DFT results

Compound  System  Functional  Remark  Result
scission of surface-bound CH3NC(CH3)(O)NCH3 into surface-bound CH3NC(CH3)O and CH3N on Rh(111)  -  harmonic transition-state theory on RPBE//rev-vdW-DF2  -  log10 of the forward rate constant in s⁻¹ (200 °C) 11.8; log10 of the forward rate constant in s⁻¹ (300 °C) 12.2; log10 of the forward rate constant in s⁻¹ (400 °C) 12.4; log10 of the backward rate constant in s⁻¹ (300 °C, per site at unit coverages) -9.2
free pair of neutral manganese and gallium atoms  lowest-lying state found, measured from the free-atom dissociation limit  scalar-relativistic Hartree-Fock  not checked against measurements  interaction energy (1.2 Å apart) 44.30 eV; interaction energy (1.3 Å apart) 29.44 eV; interaction energy (1.4 Å apart) 20.01 eV; interaction energy (1.5 Å apart) 13.85 eV; interaction energy (1.6 Å apart) 9.722 eV; interaction energy (1.8 Å apart) 4.945 eV
As-vacancy defect near the Al2O3–In0.5Ga0.5As(001) (cation-terminated) interface  cation-terminated In0.5Ga0.5As(001)/Al2O3, lower face, interface 2, 1.9 Å inside the In0.5Ga0.5As, 2 Ga + 2 In site coordination  DFT (r2SCAN)  one site in one model; one charge is only metastable; includes a wider rearrangement of the stack; the defect moves or rebonds away from this site; the same calculation in HSE06 missed its lab check  transition level above valence band of In0.5Ga0.5As (+3/+1) -0.13 eV; transition level above valence band of In0.5Ga0.5As (+2/+1) -0.42 eV
Ge-O bond breaking by HF(aq) in a cluster model of germanium (Ge(GeH3)3-OH)  1 M etchant, +3 explicit H2O, direct reaction, no adduct formed  LC-ωPBE-D3(BJ)/SMD//B3LYP-D4  this method missed its lab check  Gibbs energy of the reactant complex relative to the separated reactants (25 °C) 11.2 kJ/mol; Gibbs energy of the transition state relative to the separated reactants (Ge-F forms, Ge-O breaks and 4 H transfers, 25 °C) 74.4 kJ/mol; Gibbs energy of the product complex relative to the separated reactants (25 °C) 10.8 kJ/mol